{"compound": "hexagonal SrCdOS", "space_group": "P6_3mc", "method": "DFT-r2SCAN", "volumetric mass density [g/cm3]": 4.77, "energy relative to competing phases [meV atom⁻¹]": -18, "energy of cohesion [eV atom⁻¹]": 4.08}
{"compound": "tetragonal La2CoCuGa6", "space_group": "P4mm", "method": "DFT-r2SCAN", "volumetric mass density [g/cm3]": 7.15, "energy relative to competing phases [meV atom⁻¹]": 34, "energy of cohesion [eV atom⁻¹]": 3.91, "density of states at the Fermi level [per eV per atom]": 0.32}
{"compound": "PrBiO3", "space_group": "P3m1", "method": "DFT-r2SCAN", "volumetric mass density [g/cm3]": 8.34}
{"compound": "anti-CdCl2-type Cs2O", "space_group": "R-3m", "method": "r²SCAN+rVV10", "volumetric mass density [g/cm3]": 4.89, "energy relative to competing phases [meV atom⁻¹]": -151, "energy of cohesion [eV atom⁻¹]": 2.66, "expt.": "density = 4.69 g/cm³ (CdCl2 type, pycnometric), cohesive energy = 723 kJ/mol (atomization energy of the solid, per formula unit)"}
{"compound": "monoclinic PbCuOBr", "space_group": "P2_1/m", "method": "rev-vdW-DF2", "volumetric mass density [g/cm3]": 6.92, "energy relative to competing phases [meV atom⁻¹]": 129}
{"compound": "triclinic Pb7PtI16", "space_group": "P-1", "method": "rev-vdW-DF2", "volumetric mass density [g/cm3]": 6.11, "energy relative to competing phases [meV atom⁻¹]": 34}
{"compound": "LiAlW2O8", "space_group": "C2/c", "method": "DFT-r2SCAN", "volumetric mass density [g/cm3]": 7.09, "energy relative to competing phases [meV atom⁻¹]": -17, "energy of cohesion [eV atom⁻¹]": 6.22}
{"compound": "tetragonal Y2Fe", "space_group": "I4/mcm", "system": "no spin", "method": "DFT-PBE", "volumetric mass density [g/cm3]": 5.54, "energy of cohesion [eV atom⁻¹]": 4.31, "density of states at the Fermi level [per eV per atom]": 1.02}